compound	symmetry	method	compression modulus [GPa]
Ti$_{2}$CaO$_{4}$	I4$_{1}$22	r2SCAN meta-GGA	128
MoTi$_{3}$N$_{4}$	Pm$\bar{3}$m	r2SCAN meta-GGA	312